Simulation summary

Ni2In3(10-10) surface (P-3m1), 11.3 Å thick film by GGA-PBE (remark: doubtful: it includes the strain energy of another functional's geometry) → surface energy 1.2 J/m²
Ga2NP (P3m1), Te_P defect, on 1 of 9 sublattice sites by r²SCAN (remark: doubtful) → density of states within about 0.4 eV of the Fermi level 0.067 states/eV per atom